crystal	space group	method	result
Mg3ZnSe4	R-3m	PBEsol	hole effective mass (harmonic mean over directions) 0.563 m_e; G_Hill 41.06 GPa; Young's modulus (Voigt–Reuss–Hill average) 102.8 GPa; C11 124.2 GPa; C12 43.50 GPa
PbCd₅S₆	R3	optPBE-vdW	hole effective mass (harmonic mean over directions) 1.366 m_e
Sr₄MgO₅	I4/mmm	r²SCAN	hole effective mass (harmonic mean over directions) 1.094 m_e
Sc₄InYN₆	C2/m	r²SCAN	hole effective mass (harmonic mean over directions) 0.488 m_e